clean Ru(0001) vs. AlN(0001) with 75% of the surface Al atoms terminated by NH2 and 25% by NH3, initial uptake of (1,3-cyclohexadiene)(p-cymene)ruthenium with no inhibitor, 10 Pa precursor partial pressure
functional: transition-state theory on optB88-vdW//r2SCAN+rVV10 (no better than guessing on published processes)
remark: r2SCAN+rVV10 missed its lab check on sticking probabilities; first steps on ideal surfaces, not a film's selectivity; the limits are for a further step that takes 1 s or no time; this approach missed its lab check on selectivity; uptake on AlN is rough; uptake on Ru(0001) may be too high
lower bound on the uptake rate on Ru(0001) relative to that on AlN at 150 °C, as log10: 18.7
lower bound on the uptake rate on Ru(0001) relative to that on AlN at 250 °C, as log10: 16.3
lower bound on the uptake rate on Ru(0001) relative to that on AlN at 350 °C, as log10: 14.6
upper bound on log10 of the uptake-rate ratio, Ru(0001) to AlN, at 150 °C: 22.2
upper bound on log10 of the uptake-rate ratio, Ru(0001) to AlN, at 250 °C: 21.6
upper bound on log10 of the uptake-rate ratio, Ru(0001) to AlN, at 350 °C: 19.6